Calculated properties

[r²SCAN+rVV10] cesium nickel plutonium selenide (CsNiPu₂Se₄) in Cmcm, No. 63: minimum nickel–selenium bond distance d_min = 2.40 Å, minimum plutonium–selenium bond distance d_min = 2.85 Å, minimum cesium–selenium bond distance d_min = 3.48 Å
[DFT (r2SCAN)] ScNiSn₂ intermetallic in Cmcm, No. 63: minimum nickel–tin bond distance d_min = 2.39 Å, minimum scandium–nickel bond distance d_min = 3.18 Å
[DFT (r2SCAN)] V₅Ge₃C in P6₃/mcm, No. 193: minimum vanadium–carbon bond distance d_min = 2.06 Å, minimum vanadium–germanium bond distance d_min = 2.53 Å
[r²SCAN+rVV10] C₂₀H₁₈I₂N₂O₆Pd in P-1, No. 2: minimum hydrogen–oxygen bond distance d_min = 1.00 Å, minimum hydrogen–carbon bond distance d_min = 1.08 Å, minimum nitrogen–carbon bond distance d_min = 1.16 Å, minimum carbon–oxygen bond distance d_min = 1.22 Å, nearest-neighbour spacing d(C–C) = 1.38 Å, minimum palladium–carbon bond distance d_min = 1.94 Å
[DFT (r2SCAN)] yttrium zinc silicide (YZn₄Si₂) in Cmmm, No. 65: nearest-neighbour spacing d(Si–Si) = 2.35 Å, minimum zinc–silicon bond distance d_min = 2.49 Å, minimum yttrium–silicon bond distance d_min = 3.04 Å
[DFT (r2SCAN)] Mn2C in Pnnm: minimum manganese–carbon bond distance d_min = 1.97 Å
[r²SCAN+rVV10] BaBi3 in Pm-3m: minimum barium–bismuth bond distance d_min = 3.61 Å
[r²SCAN+rVV10] Sr3AlO in Pm-3m: minimum strontium–oxygen bond distance d_min = 2.57 Å, minimum strontium–aluminum bond distance d_min = 3.64 Å
[DFT (r2SCAN)] La₃Y₂In intermetallic in P-1, No. 2: nearest-neighbour spacing d(La–La) = 3.03 Å, nearest-neighbour spacing d(Y–Y) = 3.29 Å, minimum yttrium–indium bond distance d_min = 3.30 Å, minimum lanthanum–indium bond distance d_min = 3.43 Å
[DFT (r2SCAN)] HfPdGa2 in P4/mmm: minimum hafnium–gallium bond distance d_min = 2.85 Å, minimum palladium–gallium bond distance d_min = 2.85 Å
[r²SCAN+U] barium plutonium niobium oxide (Ba₃PuNb₂O₉) in P-3m1, No. 164: minimum niobium–oxygen bond distance d_min = 1.97 Å, minimum plutonium–oxygen bond distance d_min = 2.29 Å, minimum barium–oxygen bond distance d_min = 2.91 Å
[r²SCAN+rVV10] Sb (antimony) in Pmma, No. 51: nearest-neighbour spacing d(Sb–Sb) = 2.92 Å
[r²SCAN+rVV10] Y₂SiCl₂ in R-3m, No. 166: minimum yttrium–chlorine bond distance d_min = 2.81 Å, minimum yttrium–silicon bond distance d_min = 2.84 Å
[DFT (r2SCAN)] PbTh2N2 in I4/mmm: minimum thorium–nitrogen bond distance d_min = 2.33 Å, minimum lead–thorium bond distance d_min = 3.82 Å
[DFT (r2SCAN)] Pt5InSi in P4/mmm: minimum platinum–silicon bond distance d_min = 2.45 Å, minimum platinum–indium bond distance d_min = 2.80 Å
[DFT (r2SCAN)] SrCuOSe in P63mc: minimum copper–oxygen bond distance d_min = 1.90 Å, minimum strontium–oxygen bond distance d_min = 2.39 Å, minimum copper–selenium bond distance d_min = 2.43 Å
[DFT (r2SCAN)] MoRu₃ intermetallic in Pmm2, No. 25: nearest-neighbour spacing d(Ru–Ru) = 2.66 Å, minimum molybdenum–ruthenium bond distance d_min = 2.68 Å
[DFT (r2SCAN)] CaZnSn intermetallic in Pnma, No. 62: minimum zinc–tin bond distance d_min = 2.73 Å, minimum calcium–zinc bond distance d_min = 3.14 Å
[r²SCAN+rVV10] Ra2P2S6 in P21/c: minimum phosphorus–sulfur bond distance d_min = 2.02 Å, minimum radium–sulfur bond distance d_min = 3.34 Å
[r²SCAN+rVV10] francium americium iodide (FrAmI₃) in Cmcm, No. 63: minimum americium–iodine bond distance d_min = 3.20 Å, minimum francium–iodine bond distance d_min = 3.93 Å
[DFT (r2SCAN)] MgRh₂Al₃ intermetallic in Cmcm, No. 63: minimum rhodium–aluminum bond distance d_min = 2.51 Å, minimum magnesium–rhodium bond distance d_min = 2.74 Å
[DFT (r2SCAN)] LaYInGa intermetallic in P4mm, No. 99: minimum yttrium–gallium bond distance d_min = 3.10 Å, minimum yttrium–indium bond distance d_min = 3.23 Å, minimum lanthanum–gallium bond distance d_min = 3.30 Å
[r²SCAN+U+rVV10] francium iron chloride (FrFe₂Cl₈) in C2/m, No. 12: minimum iron–chlorine bond distance d_min = 2.17 Å, minimum francium–chlorine bond distance d_min = 3.59 Å
[DFT (r2SCAN)] lithium chromium nitride (Li₅Cr₂N₅) in P-1, No. 2: minimum chromium–nitrogen bond distance d_min = 1.66 Å, minimum lithium–nitrogen bond distance d_min = 1.99 Å
[r²SCAN+U+rVV10] sodium cadmium manganese bromide (NaCd₂MnBr₈) in P2/m, No. 10: minimum manganese–bromine bond distance d_min = 2.49 Å, minimum cadmium–bromine bond distance d_min = 2.71 Å, minimum sodium–bromine bond distance d_min = 2.83 Å
[DFT (r2SCAN)] RbAl₃P₆O₂₀ in C222₁, No. 20: minimum phosphorus–oxygen bond distance d_min = 1.49 Å, minimum aluminum–oxygen bond distance d_min = 1.73 Å, minimum rubidium–oxygen bond distance d_min = 2.96 Å
[DFT (r2SCAN)] GdAu₂Zn₃ intermetallic in P6/mmm, No. 191: nearest-neighbour spacing d(Zn–Zn) = 2.67 Å, minimum gold–zinc bond distance d_min = 2.69 Å, minimum gadolinium–gold bond distance d_min = 3.08 Å
[DFT (r2SCAN)] Ni₂AuIn intermetallic in Fm-3m, No. 225: minimum nickel–gold bond distance d_min = 2.65 Å, minimum nickel–indium bond distance d_min = 2.65 Å
[r²SCAN+rVV10] CsCuSb₂Cl₈ in P-1, No. 2: minimum copper–chlorine bond distance d_min = 2.11 Å, minimum antimony–chlorine bond distance d_min = 2.37 Å, minimum cesium–chlorine bond distance d_min = 3.56 Å
[DFT (r2SCAN)] vanadium chromium gallium carbide (VCr₃Ga₂C₂) in P3m1, No. 156: minimum chromium–carbon bond distance d_min = 1.99 Å, minimum vanadium–carbon bond distance d_min = 2.01 Å, minimum chromium–gallium bond distance d_min = 2.65 Å
[r²SCAN+rVV10] cesium gallium aluminum iodide (CsGaAl₂I₈) in R-3, No. 148: minimum aluminum–iodine bond distance d_min = 2.54 Å, minimum gallium–iodine bond distance d_min = 3.26 Å, minimum cesium–iodine bond distance d_min = 4.10 Å
[r²SCAN+rVV10] C26H24CoN2O12 in P-1: minimum hydrogen–oxygen bond distance d_min = 0.98 Å, minimum hydrogen–carbon bond distance d_min = 1.08 Å, minimum carbon–oxygen bond distance d_min = 1.23 Å, minimum nitrogen–carbon bond distance d_min = 1.34 Å, nearest-neighbour spacing d(C–C) = 1.38 Å, minimum cobalt–oxygen bond distance d_min = 2.08 Å